Calculated properties

The C$_{\mathrm{O}}$–Zn$_{\mathrm{Al}}$ complex in corundum (alumina) (charge +2, spin 1/2, about C1 symmetry, nucleus: O with 4 Al at 1.83 to 1.98 Å, 2.53 Å from the atom with the most spin) was studied in r2SCAN on HSE06 geometries, where its ¹⁷O C$_Q$ equals 2.68 MHz and its site spin magnetisation (Voronoi-cell integration) equals 0.038 electrons.
Within r2SCAN on HSE06 geometries, a W$_{\mathrm{Hf}}$ center in ordered Hf$_{0.5}$Zr$_{0.5}$O$_2$ (Pc) (polar orthorhombic phase, Hf and Zr in alternate (001) planes, charge -1, spin 3/2, about C1 symmetry, nucleus: O with 1 Zr at 2.11 Å, 1 Hf at 2.12 Å and 1 W at 2.13 Å, 2.13 Å from the atom with the most spin) (remark: the sign means little, as η is near 1) is found to have a ¹⁷O C$_Q$ of 1.98 MHz.
N on O's site next to Si on Y's site in cubic Y2O3 (Ia-3) (charge +3, spin 1/2, on the Y site with 6 O at a mean 2.28 Å, about C1 symmetry, nucleus: O with 4 Y at 2.22 to 2.35 Å, 3.12 Å from the atom with the most spin) was studied in r2SCAN on HSE06 geometries, where its ¹⁷O C$_Q$ equals 0.62 MHz and its site spin magnetisation (Voronoi-cell integration) equals 0.007 electrons.
Cu on Zn's site next to Si on Zn's site in wurtzite ZnO (P63mc) (charge +2, spin 1/2, about C1 symmetry, nucleus: O with 1 Cu at 1.88 Å and 3 Zn at 1.98 to 2.00 Å, 1.88 Å from the atom with the most spin) was studied in r2SCAN on HSE06 geometries, where its ¹⁷O C$_Q$ equals -1.47 MHz and its site spin magnetisation (Voronoi-cell integration) equals 0.082 electrons.
Within r2SCAN on HSE06 geometries, an Ir$_{\mathrm{Zr}}$ center in monoclinic zirconia (P2$_1$/c) (charge +2, spin 3/2, about C1 symmetry, nucleus: O with 1 Ir at 1.87 Å and 2 Zr at 2.34 to 2.40 Å, 1.87 Å from the atom with the most spin) is found to have a ¹⁷O C$_Q$ of -4.80 MHz and a site spin magnetisation (Voronoi-cell integration) of 0.390 electrons.
Within r2SCAN on HSE06 geometries, the W$_{\mathrm{Hf}}$–O$_{\mathrm{i}}$ complex in monoclinic hafnium oxide (charge -1, spin 1/2, about C1 symmetry, nucleus: O with 1 W at 1.99 Å and 2 Hf at 2.07 to 2.14 Å, 1.99 Å from the atom with the most spin) is found to have a ¹⁷O C$_Q$ of -3.24 MHz and a site spin magnetisation (Voronoi-cell integration) of 0.048 electrons.
Within r2SCAN on HSE06 geometries, the La$_{\mathrm{Hf}}$–H$_{\mathrm{i}}$ complex in hafnon (hafnium silicate) (charge +1, spin 1/2, about C1 symmetry, nucleus: O with 1 Si at 1.66 Å and 2 Hf at 2.19 to 2.30 Å, 2.24 Å from the atom with the most spin) (remark: the defect's images may have set the spin's place; the sign means little, as η is near 1) is found to have a ¹⁷O C$_Q$ of 3.98 MHz.
Within r2SCAN on HSE06 geometries, the Al$_{\mathrm{La}}$–N$_{\mathrm{O}}$ complex in hexagonal lanthanum oxide (charge 0, spin 1/2, on the O site with 6 La at a mean 2.73 Å, about Cs symmetry, nucleus: O with 4 La at 2.34 to 2.41 Å, 3.0 Å from the atom with the most spin, mean of 2 alike) (remark: this charge is never the stable one) is found to have a ¹⁷O C$_Q$ of 0.29 MHz and a site spin magnetisation (Voronoi-cell integration) of 0.005 electrons.